DFT results

r2SCAN predicts that the C_As-Li_i associate in GaAs (charge 0, C3v symmetry, local vibrational mode: the 2nd highest of 4, 2-fold degenerate) has an isotope shift of the harmonic wavenumber (¹³C in place of ¹²C at the defect's C) of -19.3 cm-1.
r2SCAN predicts that the Mn_Ga-S_N associate in GaN (charge 0, Cs symmetry, local vibrational mode: the 3rd highest of 3, mainly a stretch of Mn-S, in a phonon gap) (remark: its lab check passed, but had no case like this) has an isotope shift of the harmonic wavenumber (³⁴S in place of ³²S at the defect's S) of -8.3 cm-1.
r2SCAN gives C on O's site next to Si on Hf's site in HfZrO4 (Pc) (polar orthorhombic phase, Hf and Zr in alternate (001) planes, charge -2, at a 4-fold site of O, C1 symmetry, local vibrational mode: the highest of 3) (remark: its lab check passed, but had no case like this; the structure may be metastable in r2SCAN) an isotope shift of the harmonic wavenumber (³⁰Si in place of ²⁸Si at the defect's Si) of -3.6 cm-1, an isotope shift of the harmonic wavenumber (¹³C in place of ¹²C at the defect's C) of -22.1 cm-1 and an isotope shift of the harmonic wavenumber (¹⁸O in place of ¹⁶O at an O 1.70 Å from the defect's Si) of -6.2 cm-1.
r2SCAN gives the H_i-H_i associate in rhombohedral LaAlO3 (R-3c, rhombohedral) (charge 0, Ci symmetry, local vibrational mode: the 3rd highest of 5, mainly a rattling of the whole H2 molecule) an isotope shift of the harmonic wavenumber (D in place of H at both of the defect's H) of -398.9 cm-1 and a harmonic H/D wavenumber ratio (D in place of H at both of the defect's H) of 1.404.
r2SCAN predicts that the S_O-Ti_Hf associate in baddeleyite-type HfO2 (charge +4, at a 3-fold site of O, C1 symmetry, local vibrational mode: the highest of 2, mainly a stretch of O-S) (remark: its lab check passed, but had no case like this) has an isotope shift of the harmonic wavenumber (³⁴S in place of ³²S at the defect's S) of -7.6 cm-1 and an isotope shift of the harmonic wavenumber (¹⁸O in place of ¹⁶O at an O 1.56 Å from the defect's S) of -34.3 cm-1.
r2SCAN predicts that the H_i-H_i associate in cubic Y2O3 (Ia-3, cubic) (charge 0, C1 symmetry, local vibrational mode: the 4th highest of 6) (remark: the structure may be metastable in r2SCAN) has an isotope shift of the harmonic wavenumber (D in place of H at both of the defect's H) of -255.3 cm-1 and a harmonic H/D wavenumber ratio (D in place of H at both of the defect's H) of 1.362.
r2SCAN gives N on P's site next to a vacancy of Ga in zinc-blende GaP (F-43m) (charge -1, C3v symmetry, local vibrational mode: the 2nd highest of 2, in a phonon gap) (remark: its lab check passed, but had no case like this; the cell may be too small) an isotope shift of the harmonic wavenumber (¹⁵N in place of ¹⁴N at the defect's N) of -5.2 cm-1.
r2SCAN predicts that Mg on Zr's site next to N on O's site in monoclinic ZrO2 (P21/c) (charge +3, at a 3-fold site of O, C1 symmetry, local vibrational mode: the 3rd highest of 3) (remark: its lab check passed, but had no case like this) has an isotope shift of the harmonic wavenumber (¹⁵N in place of ¹⁴N at the defect's N) of -4.4 cm-1.
r2SCAN predicts that H_i in α-quartz GeO2 (P3121, trigonal) (charge +1, C1 symmetry, local vibrational mode: the 3rd highest of 3, a bend or wag of H across its bond to O, in a phonon gap) (remark: its lab check passed, but had no case like this) has an isotope shift of the harmonic wavenumber (¹⁸O in place of ¹⁶O at an O 0.99 Å from the defect's H) of -3.0 cm-1.
r2SCAN gives the N_O-Si_La associate in hexagonal La2O3 (P-3m1, trigonal) (charge -2, at a 6-fold site of O, C1 but nearly Cs symmetry, local vibrational mode: the 2nd highest of 3, mainly a stretch of O-Si) (remark: its lab check passed, but had no case like this) an isotope shift of the harmonic wavenumber (³⁰Si in place of ²⁸Si at the defect's Si) of -6.7 cm-1 and an isotope shift of the harmonic wavenumber (¹⁸O in place of ¹⁶O at an O 1.76 Å from the defect's Si) of -17.8 cm-1.
r2SCAN predicts that the Al_Zn-Li_Zn associate in ZnO (charge 0, Cs symmetry, local vibrational mode: the 7th highest of 10, in a phonon gap) (remark: its lab check passed, but had no case like this) has an isotope shift of the harmonic wavenumber (⁶Li in place of ⁷Li at the defect's Li) of 2.9 cm-1.
r2SCAN predicts that C on S's site next to F on S's site in 2H-MoS2 (P63/mmc) (2H polytype, at the measured lattice, charge 0, C3v symmetry, local vibrational mode: the highest of 2) has an isotope shift of the harmonic wavenumber (¹³C in place of ¹²C at the defect's C) of -21.3 cm-1.
r2SCAN gives Si on Al's site next to Si on Al's site in zinc-blende AlAs (F-43m) (charge 0, Cs symmetry, local vibrational mode: the 6th highest of 6 found about its light atoms, in a phonon gap) (remark: its lab check passed, but had no case like this; the defect has a further local mode, which wasn't calculated) an isotope shift of the harmonic wavenumber (³⁰Si in place of ²⁸Si at both of the defect's Si) of -4.2 cm-1.
r2SCAN gives S_Si in 4H-SiC (4H polytype, charge +2, C3v symmetry, local vibrational mode: the highest of 3, mostly of atoms other than the defect's S, in a phonon gap) (remark: its lab check passed, but had no case like this) an isotope shift of the harmonic wavenumber (¹³C in place of ¹²C at a C 1.80 Å from the defect's S) of -4.2 cm-1.
r2SCAN gives the B_Ge-P_Ge associate in zinc-blende Si0.5Ge0.5 (an ordered alloy, charge 0, Cs symmetry, local vibrational mode: the 2nd highest of 10) an isotope shift of the harmonic wavenumber (¹⁰B in place of ¹¹B at the defect's B) of 23.4 cm-1.
r2SCAN gives the C_P-C_P associate in InP (charge +2, Cs symmetry, local vibrational mode: the highest of 5, mainly a stretch of C-C) an isotope shift of the harmonic wavenumber (¹³C in place of ¹²C at both of the defect's C) of -73.2 cm-1.